DFT results

Ra₂SiO₄ (Pnma, #62) | DFT-r2SCAN | energy released on reaction with ice 0.07 eV per molecule | mass of H₂O taken up from ice in the first step relative to the material's initial mass 13.2 %
NaYbSiO₄ (Pnma, #62) | DFT-r2SCAN | energy released on reaction with ice 0.00 eV per molecule | mass of H₂O taken up from ice in the first step relative to the material's initial mass 0.00 %